Calculated properties

unsupported (011) nanosheet comprising 8 cationic layers of orthorhombic Pca21-Hf0.5Zr0.5O2, polarization along c, alternating Hf and Zr planes, 2 F⁻ adsorbed on the positive surface and as many O replaced by F on the negative surface per 37 Å² cell | r²SCAN+rVV10 (remark: not checked against measurements; it may have no barrier to the lower form; only metastable) | average nearest-neighbour bond length in cation plane 7 starting from the polarisation's positive face 2.129 Å | average nearest-neighbour bond length in cation plane 8 starting from the polarisation's positive face 2.043 Å